When bromine substituting for sulfur (BrS) in stibnite antimony trisulfide (Wyckoff 4c, CN = 3 (Sb), d_avg = 2.75 Å) is calculated with r2SCAN+rVV10, the Bader charge of the Br atom in charge state +1 is -0.54 e and the Bader charge of the Br atom in charge state -1 is -0.55 e.
When bromine substituting for oxygen (BrO) in zeta-niobium pentoxide (site 4e (2 × Nb, mean bond length 1.93 Å)) is calculated with r²SCAN, the Bader charge of the Br atom in charge state +7 is 2.06 e and the Bader charge of the Br atom in charge state +1 is -0.48 e.